At the r2SCAN+rVV10 level, Ti3Cu3Sb4 in P21/c (remark: the magnetic order is undecided) shows a magnetization M of 0.00 μB per atom.